[r²SCAN + T-matrix and Boltzmann transport] bixbyite In2O3 (space group Ia-3), interstitial Ni, charge +2, 2 unpaired electrons, no free-carrier scattering, 1e20 defects/cm³ (remark: this method missed its lab check on dopants that give free carriers; the defect's scattering is probably a little low; leaves out scattering by the defect's spin or reorientation): lattice thermal conductivity at 200 K = 18.1 W/(m K), lattice thermal conductivity at 400 K = 8.59 W/(m K), lattice thermal conductivity at 600 K = 5.88 W/(m K)